Calculated properties

Crystal	Space group	System	Method	Remark	Result
gaseous HfF2(OH)	-	name: difluoro(hydroxo)hafnium	G0W0@ωB97X-D3(BJ)//ωB97X-D3(BJ)	not checked against measurements	binding energy of occupied level 1 counted down from the HOMO, degenerate levels counted once 7.6 eV; binding energy of occupied level 2 counted down from the HOMO, degenerate levels counted once 12.8 eV; binding energy of occupied level 3 counted down from the HOMO, degenerate levels counted once 14.7 eV; binding energy of occupied level 4 counted down from the HOMO, degenerate levels counted once 14.9 eV; binding energy of occupied level 5 counted down from the HOMO, degenerate levels counted once 15.6 eV; binding energy of occupied level 6 counted down from the HOMO, degenerate levels counted once 17.8 eV
ordered Hf0.5Zr0.5O2	No. 7	complex of Sc at the Hf position and C at the O position, polar orthorhombic phase, Hf and Zr in alternate (001) planes, charge -1, at a 3-fold site of O, C1 symmetry, local vibrational mode: the only one, mainly a stretch of O-C	RPBE at r²SCAN's lattice	its lab check passed, but had no case like this; may lie within the host's longitudinal optical band	harmonic frequency ω 807 cm^-1
amorphous SiO2 with 4.1 OH per nm²	-	band of the Si-O stretch of OH bonded to Si (the lower in wavenumber of 2 such; one mode per cell) at the reacting site before the step O-H* + O-SiH3* → (O)2SiH2* + H2 (earlier: SiH3(NiPr2) binds at O-H and loses NiPr2 as HNiPr2), 1.5 nm² cell	r²SCAN+rVV10	such values missed their lab check in r2SCAN+rVV10; one small patch, and a learned potential made the glass	harmonic frequency ω 935 cm^-1; ω_harm (D in place of H) 928 cm^-1
Si-N bond breaking by aqueous N(CH3)4⁺/OH⁻ etchant in the Si nitride model cluster Si(NH2)2(OH)-NH2	-	associative reaction path, 1 M etchant as a preformed complex, 3 added explicit waters	r²SCAN-D4/SMD//B3LYP-D4	this method missed its lab check; ωB97M-V's Si-N barriers are far below those from measured etch rates	overall free-energy barrier ΔG‡ (25 °C, largest climb from the reactants or any earlier minimum) 63.6 kJ/mol; decadic logarithm of the Eyring–Polanyi rate per bond in s⁻¹ at 25 °C with the pre-formed etchant complex at 1 mol dm⁻³ 1.6
Cl-passivated Si(100) (2×1), one Cl per dimer atom, after 3.4 per nm² of Cl-to-F exchange	-	one impact of a neutral 25 eV Ar atom, normal incidence, aim point 0.1 Å from the highest-lying Si, line–atom distances 0.58 Å (F, 1.5 Å above top) and 0.10 Å (Si, at top), 0 K slab, at the peak of the force on the projectile	RPBE on r²SCAN geometries	not checked against measurements; one trajectory, not a mean	E_pot relative to the resting slab plus the isolated projectile 9.14 eV
O diffusion into the Sc-terminated ScSi(010) surface	-	axes c < a < b, 1.7 O atoms/nm², from its most stable site up to 2.15 Å deep to that 2.15 to 4.3 Å deep	RPBE + harmonic transition-state theory on rescaled rev-vdW-DF2 geometries and vibrations	not checked against measurements; run without spin, though it may be magnetic	log₁₀(k/s⁻¹) at 200 °C 9.7; log₁₀(k/s⁻¹) at 300 °C 10.3; log₁₀(k/s⁻¹) at 400 °C 10.7
Ir(111) covered by a quarter monolayer of fcc-hollow O in a (2×2) structure	-	band of the C-H stretch of CH2 bonded to two C (the 3rd highest in wavenumber of 3 such; one mode per cell) at the reacting site after the step Ru(EtCp)2 → C14H17Ru* + H* (Ru(EtCp)2 dissociates at a C-H bond of an ethyl's CH3), computational cell 1.0 nm² in area	DFT-PBEsol	the product may have lower forms	mean bond distance of the stretching bonds 1.123 angstrom
SiO2 on Si(001)	-	O atom (bonded to 2 Si at 1.59 to 1.63 Å with an angle of 143°; 3.9 Å from the defect's centre; 0.2 Å into the Si from the interface) at C on Si's site with added H (charge -1; 3.8 Å into the Si from the interface) in a stack	HSE06 ΔSCF	atoms' shifts narrowly missed their lab check; one small model of the interface	O 1s chemical shift relative to the same atom in the absence of the defect -0.66 eV
HfO2 (amorphous, 6.7 surface OH per nm²)	-	Hf atom (in C4H12HfN2; bonded to 2 N, and to 4 O of the surface) of the adsorbed product of the step O-H* + O-Hf(NMe2)3* → (O)2Hf(NMe2)2* + HNMe2 (earlier: Hf(NMe2)4 binds at O-H and loses NMe2 as HNMe2), at a coverage of 0.84/nm²	PBEsol ΔSCF on r²SCAN+rVV10 geometries	its lab check passed, but had no case like this; one small patch, and a learned potential made the glass; the product may have lower forms; less sure for a transition metal in a compound	binding energy offset of the hafnium 4f7/2 photoemission peak from the substrate's own peak -0.27 eV
HfO2/SiO2 bilayer on (001) silicon	-	O atom (bonded to 2 Si at 1.62 Å with an angle of 147°; 3.4 Å from the defect's centre; 2.5 Å into the amorphous SiO2 from the Si/SiO2 interface at the channel's upper face) at a Si dangling bond (backed by two Si and one O) with added NH2 (charge 0; 0.2 Å into the amorphous SiO2 from the Si/SiO2 interface at the channel's upper face) in a stack	HSE06 ΔSCF	atoms' shifts narrowly missed their lab check; one small model of the interface	ΔBE of O 1s (reference: mean line inside the a-SiO2 on top of the channel, defect absent) 0.10 eV
2H-MoS2	P63/mmc	N on S's site next to N on S's site, 2H polytype, at the measured lattice, charge 0, D3h symmetry	DFT-r2SCAN	the structure may be metastable in r2SCAN	N-N bond distance at the defect site 1.522 angstrom; net spin magnetic moment 0 μ_B
a-GaZnO (Ga:Zn = 5:1)	-	Ga atom (neighbours O at 1.78, 1.84, 1.88 and 2.09 Å; nearest metal Ga at 3.11 Å; 1.68 Å from the defect) at an O vacancy (charge +2; the missing O was bonded to 3 Ga; nearest metals Ga at 1.7 Å, Ga at 2.4 Å, Ga at 2.7 Å, Ga at 2.9 Å and Ga at 3.2 Å)	DFT-r2SCAN	not checked against measurements; a learned potential made the glass; without the cell's charged background, about 0.2 eV higher per unit of positive charge; with the core hole its sign may differ	Ga 1s binding energy shift without final-state effects, relative to the Ga average in the defect-free film 0.45 eV; defect-induced initial-state shift in the Ga 1s binding energy of the same atom 1.04 eV
monoclinic zirconium(IV) oxide	No. 14	Cl at the O position, O site, CN = 3 (Zr), d_avg = 2.09 Å, M = 0 μB (q = +1), 1 μB (q = 0)	DD-r²SCAN + one-dimensional multiphonon theory with HSE06 coupling	from an extrapolated curve; near or past the s-wave limit, so it only shows fast capture; such values missed their lab check badly, and real capture can be far faster	direct MPE electron capture cross section at 300 K (initial charge +1) 1.7e-12 cm²
H elimination from adsorbed Rh(hfac)(CO)2, Rh(hfac)(CO)2* → Rh(CF3C(O)CC(CF3)O)(CO)2* + H*, on Rh(211) at a NH precoverage of 5.6 nm⁻²	-	1.78 nm² cell, hfac: hexafluoroacetylacetonate	harmonic transition-state theory on optB88-vdW//rev-vdW-DF2	the same calculation in rev-vdW-DF2 missed its lab check on clean surfaces' barriers; may be too fast, as any rise to the separated fragments isn't counted	log10(k1/s⁻¹), forward step, T = 200 °C 0.3; log10(k1/s⁻¹), forward step, T = 300 °C 2.5; log10(k1/s⁻¹), forward step, T = 400 °C 4.1; log10 of the reactive sticking coefficient at 300 °C, neglecting site blocking by the layer 0.0
a-InGaZnO (In:Ga:Zn = 1:3:6)	-	Zn atom (bonded to 4 O; 3.98 Å from the defect) at an O vacancy holding one H (charge -1; as H on metal; the missing O was bonded to 1 Ga and 3 Zn; nearest metals Zn at 1.9 Å, Zn at 2.0 Å, Ga at 2.1 Å, Zn at 2.7 Å and Ga at 2.8 Å)	DFT-r2SCAN	not checked against measurements; a learned potential made the glass; metals trap two of the electrons, and in HSE06 such forms are almost never as stable as charge +1; without the cell's charged background, about 0.2 eV higher per unit of positive charge; with the core hole its sign may differ	Zn 1s binding energy shift without final-state effects, relative to the Zn average in the defect-free film -0.46 eV; defect-induced initial-state shift in the Zn 1s binding energy of the same atom -0.16 eV
cubic calcium difluoride	-	complex of La at the Ca position and La at the Ca position, ground-state configuration in each charge state	DFT-HSE06	the spin is unsure; the supercell may bias an open shell's anisotropy; not checked against measurements	ΔEf (q = 0) at a hydrostatic volume change ΔV/V0 = -1.5% 187 meV; ΔEf (q = 0) at a hydrostatic volume change ΔV/V0 = +1.5% -178 meV; ΔEf at -2% biaxial strain in the (001) plane, lowest-energy defect orientation, q = 0 207 meV; ΔEf at +2% biaxial strain in the (001) plane, lowest-energy defect orientation, q = 0 -426 meV; formation enthalpy change of the defect in charge state 0 with uniaxial loading along [110] to -1% strain, preferred orientation -4 meV; formation enthalpy change of the defect in charge state 0 with uniaxial loading along [110] to +1% strain, preferred orientation -56 meV
Σ9 (221)[1-10] symmetric tilt grain boundary in face-centred cubic Cu with Bi replacing Cu at the boundary	-	boundary decorated with one Bi atom per 0.39 nm², elongated along its normal at 0 K with the cross-section held fixed, bicrystal cell of 80 sites, smallest width 5.1 Å, interboundary distance 12 Å	DFT-r2SCAN	not checked against measurements; less sure, as a step didn't converge; a rearranged structure's, as it gave way in part first, so it may depend much on the loading steps; usually a few % past an instability	peak normal stress σ_max in an ab initio tensile test 10.0 GPa
TiSi2(C54)(001), rearranged from the bare surface, at 5.1 adsorbed N per nm²	-	periodic surface cell, 1.57 nm² in area	r²SCAN+rVV10	a rebuilt layer, which a real surface needn't reach	number of broken back bonds per cell 18
β-Si3N4(0001) slab with 6.0 NH2 and 6.0 NH surface sites per nm²	-	reaction N-H* + Ge(NMe2)4 → N-Ge(NMe2)3* + HNMe2 (first ligand exchange), simulation box cross-sectional area: 1.50 nm2	r²SCAN+rVV10	this method missed its lab check on barriers	Ea (from the adsorbed state) 1.91 eV; saddle-point energy relative to the reactant asymptote 1.15 eV; activation barrier for the reverse reaction, starting from the adsorbed products 1.93 eV; overall ΔE‡ including the desorption step (greatest rise from any state to any that follows it) 1.91 eV
gallium mononitride	No. 186	Ca substituting for Ga at a mixed (a+c) threading dislocation, 1/3⟨11-23⟩ dislocation on (1-100), line parallel to [0001], energetically preferred core among those found, defect–defect distance along the line 10.4 Å	DFT-r2SCAN	not checked against measurements	(0/-1) transition level above the bulk valence band maximum for the defect at the dislocation core 0.91 eV; charge transition level ε(0/-1) in the bulk, relative to the VBM 0.14 eV
bare WC(0001), ending in W	-	ordered monolayer of the carboxylic acid C5H10O2 (R-COOH → RCOO* + ½ H2, R = butyl), coverage 4.55 molecules nm⁻², 1 per surface cell	rev-vdW-DF2	this kind of calculation missed its lab check; a carboxylate has bent over, and binds through its carbon too	monolayer thickness (top atom of the uncoated surface to top atom of the molecules, excluding H) 6.3 angstrom
a-InGaZnO (In:Ga:Zn = 2:1:3)	-	In atom (with a share of the trapped electrons; neighbours O at 2.15, 2.19, 2.24 and 2.24 Å; nearest metal Ga at 2.66 Å; 4.97 Å from the defect) at interstitial H (charge -1; as a hydroxyl; nearest metals Zn at 2.4 Å, Ga at 2.4 Å, In at 2.6 Å, In at 2.8 Å and Zn at 3.0 Å)	DFT-r2SCAN	a learned potential made the glass; metals trap two of the electrons, and in HSE06 such forms are almost never as stable as charge +1	change in s-orbital occupation in the atomic sphere relative to the same atom in the defect-free structure 0.06
the reaction SiH4* → SiH3* + H* on Si-terminated IrSi(011) (axes b < a < c) precovered with 7.6 Si per nm²	-	1.57 nm² cell	r²SCAN+rVV10//rev-vdW-DF2	not checked against measurements	energy change of the surface reaction, each species adsorbed on its own -1.16 eV
zinc-blende ZnS	-	H interstitial, charge +1, C3v symmetry, local vibrational mode: the 3rd highest of 4 found about its light atoms, 2-fold degenerate, in a phonon gap	DFT-r2SCAN	its lab check passed, but had no case like this; less sure, as it changed much with one k-point	H→D isotope shift of the defect's harmonic vibrational frequency -13.8 cm^-1; H/D wavenumber ratio in the harmonic approximation on deuteration of the defect 1.059